Calculated properties

CsRbSr2As2 (space group P4mm)
functional: r2SCAN+rVV10
⟨q_Bader⟩(Cs): 0.67 e
⟨q_Bader⟩(Rb): 0.74 e
⟨q_Bader⟩(Sr): 1.34 e
⟨q_Bader⟩(As): -2.04 e

WIrZn (space group P4/nmm)
functional: r2SCAN
density of states at the Fermi energy: 0.31 per eV per atom

trigonal TaCo3Ga2 (space group P-3m1, No. 164)
functional: r2SCAN
unscreened Drude ħω_p: 2.18 eV
minimum unscreened plasma energy over polarizations: 2.06 eV
lowest bulk plasmon energy: 16.83 eV
solar-weighted absorptance of an optically thick sample: 49 %
luminous transmittance of a 10 nm thick film: 21 %
width of the hyperbolic region: 0.00 eV

BaLa2IrO6(O2) (space group P2/m)
functional: r2SCAN
separation of the two highest valence bands in the VBM spin channel: 0.05 eV

triclinic C13H11NS2 (space group P-1, No. 2)
functional: r2SCAN+rVV10
electron effective mass m_e* at 9° to [101]: 3.0 m₀
electron effective mass m_e* at 24° to [10−1]: 6.1 m₀
effective electron mass at 8° to the b* axis: 17 m₀

monoclinic Ac2CoRhO6 (space group P21/c, No. 14)
functional: r2SCAN+U
EFG tensor eigenvalue V_zz for Ac: 18.3 ×10²¹ V/m²
(V_xx − V_yy)/V_zz at the Ac site: 0.99

La2CuTi3O10 (space group I-4m2)
functional: r2SCAN+U
magnetic moment per atom: 0.00 Bohr magnetons per atom

BiP (space group C2/m)
functional: r2SCAN+rVV10
C44: 8.7 GPa
C55: 9.2 GPa
C66: 5.2 GPa
C15: -2.6 GPa
C25: -0.1 GPa
C35: -9.9 GPa

monoclinic Rh2Zn (space group Cm, No. 8)
functional: r2SCAN
C46: 10.6 GPa

orthorhombic KNiNpS3 (space group Cmcm, No. 63)
functional: r2SCAN
theoretical direct band gap: 0.69 eV
theoretical band gap with SOC: 0.31 eV

Cr2Te3 (space group P-31c)
functional: r2SCAN
normalized volume derivative of the magnetic moment, (V/M)(dM/dV): 0.51
B: 43.5 GPa

orthorhombic Li4CeO4 (space group Cmcm, No. 63)
functional: r2SCAN shifted to the HSE06 gap
RI (long-wavelength limit): 1.91
high-frequency dielectric constant ε_∞: 3.65
refractive index at 589 nm: 1.97
zero-frequency electronic birefringence Δn(0): 0.082
optical anisotropy Δn (589 nm): 0.087
Abbe number: 18

tetragonal CoPtSbO6 (space group P42nm, No. 102)
functional: r2SCAN+U
atomic volume: 10.8 Å3/atom

tetragonal LaPdPtGe2 (space group P4/nmm, No. 129)
functional: r2SCAN
bulk modulus B_0: 128 GPa

hexagonal Zr2CAs (space group P63/mmc, No. 194)
functional: r2SCAN
average interband contribution to Im(ε) in the 800–2500 nm range: 9.8

orthorhombic La3SnN2 (space group Pmmn, No. 59)
functional: r2SCAN+rVV10
La 5d electron count per atom (filled states): 1.7
La 5d-band center vs. E_F (occupied states): -2.06 eV
La 4f electron count per atom (filled states): 0.2
La 4f-band center vs. E_F (occupied states): -1.44 eV
Sn 5s electron count per atom (filled states): 1.5
Sn 5s-band center vs. E_F (occupied states): -6.36 eV

tetragonal BaAu2Si (space group I-42d, No. 122)
functional: r2SCAN
interband ε_2 at 3 eV: 6.7
interband ε_2 at 5 eV: 5.3

tetragonal Li2CdI4 (space group I-4, No. 82)
functional: r2SCAN+rVV10
CBM effective mass: 0.44 m₀

triclinic C10H8ClN3O4 (space group P-1, No. 2)
functional: r2SCAN+rVV10
⟨V_Bader⟩(C): 8.6 Å³
⟨V_Bader⟩(H): 6.2 Å³
⟨V_Bader⟩(O): 16.6 Å³
⟨V_Bader⟩(N): 11.1 Å³
⟨V_Bader⟩(Cl): 27.2 Å³

tetragonal CaGeP (space group P4/nmm, No. 129)
functional: r2SCAN
reflectivity (450 nm): 40 %
reflectivity (550 nm): 42 %
reflectivity (633 nm): 36 %
reflectivity (650 nm): 35 %

orthorhombic Sr2ZnP (space group Amm2, No. 38)
functional: r2SCAN+rVV10
worst-axis resistivity scaling figure of merit ρ_0 × λ: 174 ×10⁻¹⁶ Ω m²

monoclinic CdTcO4Cl (space group C2/m, No. 12)
functional: r2SCAN + SOC
spin-orbit-induced spin splitting in the valence band: 0.00 meV
VB spin-splitting coefficient α: 0.00 eV Å
spin splitting Δ_CB: 0.00 meV
conduction-band spin-splitting coefficient α: 0.00 eV Å

rhombohedral Y7OsBr12 (space group R-3, No. 148)
functional: r2SCAN+rVV10
E_form: -1.80 eV/atom

monoclinic Ca2LaRuO6 (space group Pc, No. 7)
functional: r2SCAN
bulk modulus B_0: 141 GPa

tetragonal BaCrNiAs2 (space group I-4m2, No. 119)
functional: r2SCAN
shortest Cr–As distance: 2.43 Å
shortest Ni–As distance: 2.43 Å
shortest Ba–As distance: 3.42 Å

La2NiIr (space group Amm2)
functional: r2SCAN
average interband contribution to Im(ε) in the 800–2500 nm range: 25

orthorhombic CaIrInSn (space group Amm2, No. 38), 193Ir Mössbauer effect
functional: r2SCAN
site-averaged isomer shift δ_IS (rel. to Ir metal): 0.04 mm/s

tetragonal LaAuAl3 (space group I4mm, No. 107)
functional: r2SCAN
interband ε_2 at 3 eV: 16
interband ε_2 at 5 eV: 7.9

monoclinic KLiBaCl4 (space group P21/m, No. 11)
functional: r2SCAN+rVV10
electron density-of-states effective mass: 0.55 m₀
electron effective density of states (Nc) at room temperature: 1e+19 per cm³
energy of the next conduction band above the lowest one: 0.67 eV
hole effective mass: 1.6 m₀
DOS effective mass m*_DOS (holes): 3.8 m₀
VB effective density of states at room temperature: 1.9e+20 per cm³

rhombohedral BaPb8As6 (space group R-3, No. 148)
functional: r2SCAN+rVV10
⟨q_Bader⟩(Ba): 1.30 e
⟨q_Bader⟩(Pb): 0.52 e
⟨q_Bader⟩(As): -0.91 e

rhombohedral LaCrO3
functional: r2SCAN
AFM ordering temperature (T_N): 232 K
T_MF: 323 K
θ_CW: -353 K
magnon bandwidth: 58 meV
maximum magnon velocity: 20 km/s
measured: LaCrO3 (Pnma): Curie-Weiss temperature -600 K (very approximate, Curie-Weiss law poorly obeyed); LaCrO3 (orthorhombic, Pnma): Néel temperature 290 K (G-type)

orthorhombic La3As2Te (space group Immm, No. 71)
functional: r2SCAN+rVV10
5d-projected local density of states at the Fermi level per eV per lanthanum atom: 0.49
4f-projected local density of states at the Fermi level per eV per lanthanum atom: 0.075
4s-projected local density of states at the Fermi level per eV per arsenic atom: 0.002
4p-projected local density of states at the Fermi level per eV per arsenic atom: 0.067
5s-projected local density of states at the Fermi level per eV per tellurium atom: 0.002
5p-projected local density of states at the Fermi level per eV per tellurium atom: 0.053